cyclo[C(CO)CHCHCHCH] adsorbed on Pt(111)
functional: rev-vdW-DF2
d_min(C–Pt), adsorbate C to surface Pt: 2.00 Å
length of the O–C bond in the adsorbed state: 1.20 Å
max. C-C bond length (adsorbate): 1.51 Å